amorphous HfO2 with 6.7 OH per nm², reaction O-HfCl3* + H2O → O-HfCl2(OH)* + HCl (co-reactant's ligand exchange; following O-H* + HfCl4 → O-HfCl3* + HCl; the grafted Hf is bonded to one O and one OH of the surface), 1.19 nm² cell | HSE06-D3(BJ)//r2SCAN+rVV10 (remark: not checked against measurements; one patch of a glass that a learned potential made) | E_ads before reaction (negative = bound): -0.85 eV | reaction energy from separated reactants to separated products: 0.47 eV | best-site reaction energy including product desorption, from separated reactants to separated products (best of the sites found): 0.11 eV | E(adsorbed products) − E(separated reactants), before desorption: 0.00 eV | E_des of the gaseous product: 0.48 eV
H/Si(111) surface, H-covered everywhere but the reaction site, reaction B2H6(g) → BH3* + BH3(g) (dissociative adsorption) at two neighbouring top atoms (bare Si and bare Si), lateral cell area of 1.15 nm² | RPBE//r2SCAN+rVV10 (remark: not checked against measurements) | E_ads before reaction (negative = bound): 0.13 eV | reaction energy from separated reactants to separated products: 0.85 eV
otherwise hydrogen-covered Si0.5Ge0.5(001)-(2×1) surface, epitaxially strained to the Si lattice parameter (−2.0%), reaction SiHCl3(g) → SiHCl2* + Cl* (dissociative adsorption) at the two atoms of one dimer (bare Si and bare Si), lateral cell area of 2.36 nm² | RPBE//r2SCAN+rVV10 (remark: not checked against measurements; one random arrangement of the alloy) | E_ads before reaction (negative = bound): 0.29 eV | product energy referenced to the separated reactants: -1.40 eV
NH2/NH-terminated β-Si3N4(0001) (6.0 NH2 nm⁻², 6.0 NH nm⁻²), reaction N-H* + W(NtBu)2(NMe2)2 → N-W(NtBu)2(NMe2)* + HNMe2 (first ligand exchange), lateral cell area of 1.50 nm² | ωB97M-V//r2SCAN+rVV10 (remark: not checked against measurements) | E_ads before reaction (negative = bound): -0.90 eV | reaction energy from separated reactants to separated products: -0.72 eV | best-site reaction energy including product desorption, from separated reactants to separated products (best of the sites found): -0.80 eV | E(adsorbed products) − E(separated reactants), before desorption: -0.74 eV | E_des of the gaseous product: 0.02 eV
H-terminated 4H-SiC(000-1) (except at the reaction site), reaction H(g) + CH3* → CH4(g) (abstraction by a radical) at a surface C atom, an adjacent C capped with H, A_cell = 0.98 nm² | HSE06-D3(BJ)//r2SCAN+rVV10 (remark: not checked against measurements) | adsorption energy E_ads of the reactant (negative = exothermic): -0.01 eV | reaction energy from separated reactants to separated products: -0.86 eV | energy of reaction with all products still adsorbed, relative to the isolated reactants: -1.04 eV | desorption energy E_des of the gaseous product: 0.18 eV
α-cristobalite SiO2(101) with 4.9 Q3 silanols (single Si-OH) per nm², reaction O-Hf(C5H5)(NMe2)2* + H → O-Hf(C5H5)(NMe2)* + HNMe2 (ligand's removal by a hydrogen atom; following O-H* + HfCp(NMe2)3 → O-Hf(C5H5)(NMe2)2* + HNMe2; the grafted Hf is bonded to one O of the surface), lateral cell area of 1.63 nm² | HSE06-D3(BJ)//r2SCAN+rVV10 (remark: not checked against measurements; the surface has already gained unpaired spins) | E_ads before reaction (negative = bound): -0.43 eV
unpassivated a-InGaZnO4 surface, reaction H2 → H* + H* (dissociative adsorption), lateral cell size 1.16 nm² | HSE06-D3(BJ)//r2SCAN+rVV10 (remark: not checked against measurements; one patch of a glass that a learned potential made) | adsorption energy E_ads of the reactant (negative = exothermic): -0.22 eV | reaction energy (from the separated reactants to the product, at the best site found): -1.14 eV
H-covered InN(0001)-2×2 with N adatoms, reaction Mg(C5H5)2(g) + H* → MgC5H5* + C5H6(g) (exchange with a surface group; the molecule's C atom bonds to the surface group's H atom, and the rest of the molecule stays on the surface) at a surface N adatom, 1.30 nm² cell | rev-vdW-DF2//r2SCAN+rVV10 (remark: not checked against measurements) | E_ads before reaction (negative = bound): -0.96 eV | reaction energy from separated reactants to separated products: 0.60 eV | E(adsorbed products) − E(separated reactants), before desorption: 0.06 eV | E_des of the gaseous product: 0.54 eV